Compound	Space group	Functional	Lowest optical phonon at the zone centre (negative if imaginary) [cm⁻¹]
orthorhombic Ir5Ta	Cmmm	MACE-MPA-0 (machine-learned potential)	99.03
monoclinic Bi2Sc2Sb2Te9	Cm	MACE-MPA-0+D3(BJ) (machine-learned potential)	36.76